DFT results

At the r2SCAN level, the magnesium vanadium oxide MgVO2 (R-3m, No. 166) shows a maximum local magnetic moment of 2.08 μB, a magnetization of 0.00 T and an energetic preference for ferromagnetism over the lowest-lying alternative ordering of -343 meV per magnetic atom.